Simulation summary

Compound  Case  Method  Remark  Log10 of the uptake rate on Cu(111) over that on SiO2 (150 °C)  Log10 of the uptake rate on Cu(111) over that on SiO2 (250 °C)  Log10 of the uptake rate on Cu(111) over that on SiO2 (350 °C)
bare Cu(111) vs. a-SiO₂ (4.1 OH/nm²)  initial uptake of HfCl4 after the inhibitor 2,2,6,6-tetramethyl-3,5-heptanedione (enol) (100 Pa; a full layer wherever it stays), p_precursor = 10 Pa  transition-state theory on r²SCAN+rVV10 (no better than guessing on published processes)  this method missed its lab check on sticking probabilities; first steps on ideal surfaces, not a film's selectivity; one patch of a glass that a learned potential made; the slab has a lower form; this approach missed its lab check on selectivity; uptake on Cu(111) may be too high; uptake on SiO2 is rough  0.0  1.7  2.2